Calculated properties

Mo₈Ta (I4/mmm) was studied in MACE-MPA-0 (machine-learned potential), where its softest optical mode frequency at q = 0 (negative if unstable) equals 125.8 cm-1.
Within r2SCAN meta-GGA, GaNbRu₃Ti (Amm2) ([001] axis strained uniaxially by -3%) is found to have a softest optical mode frequency at q = 0 (negative if unstable) of 133.6 cm-1.
Within DFT (PBEsol), Ag5Sn (P-62m) (-1% biaxial strain in the (0001) plane) is found to have a softest optical mode frequency at q = 0 (negative if unstable) of 64.66 cm-1.
Within DFT (PBEsol), NNiZr₃ (Cmcm) is found to have a softest optical mode frequency at q = 0 (negative if unstable) of 102.6 cm-1.
Br₄I₂InMgTl (C2) was studied in PET-OMAD-S+D3(BJ) (machine-learned potential), where its softest optical mode frequency at q = 0 (negative if unstable) equals 17.69 cm-1.
Mg6Hf2ZrIn3 (C2/m) (at 4 GPa) was studied in DFT (PBEsol), where its softest optical mode frequency at q = 0 (negative if unstable) equals 80.15 cm-1.
Within r2SCAN meta-GGA, Na2TiTeO6 (R3) (-1.6% biaxial strain in the (0001) plane) is found to have a softest optical mode frequency at q = 0 (negative if unstable) of 164.3 cm-1.
BeTe₄Zn₃ (P4̄3m) was studied in BLYP+D3(BJ)-ATM, where its softest optical mode frequency at q = 0 (negative if unstable) equals 52.31 cm-1, its ⟨ε_∞⟩ equals 8.370, its n_∞ (orientational average) equals 2.893 and its refractive index difference n_e − n_o equals 0.000.